Mg2VSbO6 in No. 146, temperature: 300, grain: 50 | Boltzmann equation in PET-OMat, on a structure that the potential relaxed and DFT didn't | mean LTC in 50 nm grains at 300 K from Boltzmann transport calculations using a machine-learned force field 3.97 W/m·K
FeF2 in No. 136, temperature: 300, grain: 50 | Boltzmann equation in PET-OMat, on a structure that the potential relaxed and DFT didn't | mean LTC in 50 nm grains at 300 K from Boltzmann transport calculations using a machine-learned force field 6.29 W/m·K
LiScPtSn in F-43m, temperature: 300, grain: 50 | Boltzmann equation in PET-MAD, on a structure that the potential relaxed and DFT didn't | mean LTC in 50 nm grains at 300 K from Boltzmann transport calculations using a machine-learned force field 1.95 W/m·K
YMgIn3SnN6 in No. 4, temperature: 300, grain: 50 | Boltzmann equation in PET-MAD, on a structure that the potential relaxed and DFT didn't | mean LTC in 50 nm grains at 300 K from Boltzmann transport calculations using a machine-learned force field 7.36 W/m·K
HgAl2GeAs4 in No. 82, temperature: 300, grain: 50 | Boltzmann equation in PET-MAD, on a structure that the potential relaxed and DFT didn't | mean LTC in 50 nm grains at 300 K from Boltzmann transport calculations using a machine-learned force field 2.81 W/m·K
CoIrSb6 in C2/m, temperature: 300, grain: 50 | Boltzmann equation in PET-MAD, on a structure that the potential relaxed and DFT didn't | mean LTC in 50 nm grains at 300 K from Boltzmann transport calculations using a machine-learned force field 3.35 W/m·K
Mg2OsO6 in No. 136, temperature: 300, grain: 50 | Boltzmann equation in PET-MAD, on a structure that the potential relaxed and DFT didn't | mean LTC in 50 nm grains at 300 K from Boltzmann transport calculations using a machine-learned force field 5.83 W/m·K
chalcopyrite CdSiAs2 in No. 122, temperature: 300, grain: 50 | Boltzmann equation in PET-MAD, on a structure that the potential relaxed and DFT didn't | mean LTC in 50 nm grains at 300 K from Boltzmann transport calculations using a machine-learned force field 2.59 W/m·K
Mn2In2O7 in No. 227, temperature: 300, grain: 50 | Boltzmann equation in PET-OMat, on a structure that the potential relaxed and DFT didn't | mean LTC in 50 nm grains at 300 K from Boltzmann transport calculations using a machine-learned force field 2.48 W/m·K
PdGeSe in No. 29, temperature: 300, grain: 50 | Boltzmann equation in PET-MAD, on a structure that the potential relaxed and DFT didn't | mean LTC in 50 nm grains at 300 K from Boltzmann transport calculations using a machine-learned force field 5.33 W/m·K
LuVO4 in No. 141, temperature: 300, grain: 50 | Boltzmann equation in PET-MAD, on a structure that the potential relaxed and DFT didn't | mean LTC in 50 nm grains at 300 K from Boltzmann transport calculations using a machine-learned force field 4.16 W/m·K
HfW24O50 in No. 143, temperature: 300, grain: 50 | Boltzmann equation in PET-MAD, on a structure that the potential relaxed and DFT didn't | mean LTC in 50 nm grains at 300 K from Boltzmann transport calculations using a machine-learned force field 3.96 W/m·K
LiCaAlSb2 in P3m1, temperature: 300, grain: 50 | Boltzmann equation in PET-MAD, on a structure that the potential relaxed and DFT didn't | mean LTC in 50 nm grains at 300 K from Boltzmann transport calculations using a machine-learned force field 2.92 W/m·K
Y2O2Te in No. 139, temperature: 300, grain: 50 | Boltzmann equation in PET-MAD, on a structure that the potential relaxed and DFT didn't | mean LTC in 50 nm grains at 300 K from Boltzmann transport calculations using a machine-learned force field 6.80 W/m·K
BaMg2P2 in P-3m1, temperature: 300, grain: 50 | Boltzmann equation in PET-MAD, on a structure that the potential relaxed and DFT didn't | mean LTC in 50 nm grains at 300 K from Boltzmann transport calculations using a machine-learned force field 3.14 W/m·K
CdMnO2 in I-42d, temperature: 300, grain: 50 | Boltzmann equation in PET-OMat, on a structure that the potential relaxed and DFT didn't | mean LTC in 50 nm grains at 300 K from Boltzmann transport calculations using a machine-learned force field 5.16 W/m·K